According to HSEsol, monoclinic Gd2Ge2O7 (gadolinium pyrogermanate) (C2/m) has an electron band mass of 0.42 m₀.
According to rigid-ion Morse (force field), orthorhombic Ba2SrO3 (Immm) has a volume of 19.5 Å3/atom.
According to r²SCAN, a neutral Sc-on-Zn antisite defect (Sc_Zn) in tetragonal Sc2NbZn (P4/mmm) (32-atom cell, from the pure elements) has a formation energy of 1.99 eV.
Experiment gives undoped CdS (sphalerite, F-43m) a band gap of 2.42 eV (298 K). According to revPBE0, substitutional Ge on the Cd site (Ge_Cd) in zinc blende cadmium sulphide (F-43m) (1 in 16) has a computed widest band gap in the vicinity of the Fermi level of 2.151 eV and a computed HOMO-LUMO gap of 2.151 eV.
According to r²SCAN, a neutral Cu vacancy (V_Cu) (6-fold site) in cubic Cu5Sn (F-43m) (24-atom cell, Cu-rich) has a formation energy of 0.72 eV.
At the r2SCAN+D3(BJ) level, a two-dimensional (2D) nanosheet of monoclinic PtSn2Nb2S10 (Cm) (2 layers) shows an E_vac − E_VBM of 5.90 eV.
According to MS0, WPt6Ni (P4/mmm) has an electronic density of states near the Fermi level (within about 0.4 eV) of 0.716 states/eV per atom.
At the PBEsol level, monoclinic ordered Cd0.25Hg0.25Zn0.5Te0.25Se0.75 (Pm) shows a mean nearest-neighbour (NN) distance of tellurium for a coordination number of 4 of 2.717 Å and a mean nearest-neighbour (NN) distance of selenium for a coordination number of 4 of 2.560 Å.
According to OFR2, tetragonal Ti2HfIr2CoGa2 (P-4m2) has an electronic density of states near the Fermi level (within about 0.4 eV) of 0.725 states/eV per atom.
At the HSE06 level, the (11-20) rhombohedral CsReCl6 surface (R-3) (4.7 Å film) shows an E_vac − E_VBM of 7.30 eV.
According to HSE06, the (100) tetragonal Ba2InO3Br surface (P4/nmm) (4.2 Å film) has a surface energy per unit area of 0.57 J m-2.
According to PBEsol, SrAgCu2Sb2 (P-3m1) (remark: without LO-TO splitting) has a highest Γ-point phonon frequency of 176 cm^-1.
At the rMS-RPBEl level, substitutional Y on the La site (Y_La) in orthorhombic La2ScPd4Sb3 (C222) (1 in 6) shows an electronic density of states near the Fermi level (within about 0.4 eV) of 0.487 states/eV per atom.
According to PBEsol+D3, Sb4SiSe4S4 (Imm2) has a formation energy per atom of -0.33 eV atom⁻¹.
At the HSE12 level, hexagonal Cd2ZnS3 (P63mc) shows a computed electronic band gap of 2.71 eV.
At the PBEsol level, a neutral Co-on-Ni antisite defect (Co_Ni) in tetragonal CoPt9Ni2 (P4/mmm) (48-atom cell) shows an electronic density of states near the Fermi level (within about 0.4 eV) of 1.370 states/eV per atom, a spin polarization near EF of -31.80 %, a total spin magnetic moment of the cell of 20.81 Bohr magnetons and a highest spin moment of any atom of 2.026 Bohr magnetons.
At the PBEsol+SOC level, hexagonal Pt2Cu (P63/mmc) shows an electronic density of states near the Fermi level (within about 0.2 eV) of 0.901 states/eV per atom.
At the r²SCAN level, a neutral Ir vacancy in Zr4IrPt (P4/mcc) (24-atom cell) (remark: doubtful: the average over energy may be far from the value at the Fermi level itself, and can even change the other way) shows an electronic density of states near the Fermi level (within about 0.4 eV) of 1.153 states/eV per atom.
According to DSH, substitutional Hg on the Ga site (Hg_Ga) in orthorhombic Ba2InGaO5 (Ima2) (1 in 4) (remark: doubtful: the k-mesh, or the interpolation on it, may be too coarse) has a computed widest band gap in the vicinity of the Fermi level of 2.769 eV and a computed HOMO-LUMO gap of 0.969 eV.
According to PBEsol, substitutional In on the Mg site (In_Mg) in tetragonal Mg2Sc3Hf (P4/mmm) (1 in 8) has a substitution energy E_sub of -1.15 eV.
According to r²SCAN, the (010) surface of ScIn2GaN4 (C2/m) (4.8 Å film) has a mean nearest-neighbour distance of 2.138 Å, a geometric slab thickness excluding atomic radii of 3.299 Å and a minimum atomic pair distance r_min of 2.045 Å.
At the TM level, a neutral S-on-C antisite in V2CS2 (P-3m1) (35-atom cell, from the pure elements) (remark: doubtful: it includes the strain energy of another functional's geometry) shows a formation energy of 0.76 eV.
According to SevenNet-0 (machine-learned potential), trigonal RbMgCrF6 (P312) has a volume of 17.0 Å3/atom.
At the r2SCAN+SOC level, the (100) tetragonal ordered Cs0.5Rb0.5BrF surface (I4mm) (8.3 Å film) shows an E_vac − E_CBM of 2.77 eV.
At the PBEsol level, the (100) tetragonal HfZrN2O surface (I4mm) (4.0 Å film) shows an E_vac − E_CBM of 1.98 eV.
According to r²SCAN, Ti2Pt3S5Se5 (P3m1) has an electronic density of states near the Fermi level (within about 0.4 eV) of 0.230 states/eV per atom.
At the LDA level, a neutral Y vacancy (V_Y) in tetragonal YRhAu2 (P4/mmm) (32-atom cell) shows an electronic density of states near the Fermi level (within about 0.4 eV) of 0.371 states/eV per atom.
At the HISS level, a neutral Ti-on-Pd antisite defect (Ti_Pd) in hexagonal TiPdAl (P63/mmc) (36-atom cell) shows an electronic density of states near the Fermi level (within about 0.4 eV) of 0.454 states/eV per atom.
At the WC level, a neutral N self-interstitial (N_i) in tetragonal ordered Hf0.5Ti2.5NbN4 (I4/mmm) (32-atom cell, from the pure elements) (remark: doubtful: it includes the strain energy of another functional's geometry) shows a formation energy of 2.85 eV.
According to HSE06, orthorhombic Al4ZrSiO10 (Amm2) has a volume of 10.1 Å3/atom.
According to HISS, the (10-11) rhombohedral In8GaSn6 surface (R-3) (13.6 Å film) has a work function φ of 4.12 eV.
According to PBEsol, a (110) surface slab of AuSn (about 15 Å thick) has a work function φ of 4.32 eV.